We ran r2SCAN with HSE06 band edges on a vacancy on the barium sublattice in BaSi$_{2}$P$_{2}$ (P4$_{2}$mc) (2a site at x = 0, y = 0, z = 0, growth conditions giving the lowest defect formation energy) (remark: further charges may be stable) and found that its formation energy with Fermi level at valence band top (charge -2) is 1.81 eV.

We ran r2SCAN+rVV10 with HSE06 band edges on a vacancy on the tin sublattice in MgHgSn$_{2}$P$_{4}$ (magnesium mercury tin phosphide) (I$\bar{4}$) (Wyckoff 2d, x = 0, y = 0.5, z = 0.75) and found that its unpaired electrons (charge +2) is 0.00, its unpaired electrons (charge +1) is 1 and its unpaired electrons (charge 0) is 0.00.